Computed values

crystal; space group; case; theory; volume [Å³ per atom]
ordered W0.5Mo0.5O3; P4mm, tetragonal; -; DFT (LDA); 14
LaYAl2O6; P-3m1, trigonal; -; MACE-MPA-0 (machine-learned potential); 13
FeCoNi2; Cm, monoclinic; +2% biaxial strain in the (001) plane; DFT (LDA); 10
ordered Ga0.5In0.5N; P3m1, trigonal; -; DFT-PBEsol; 13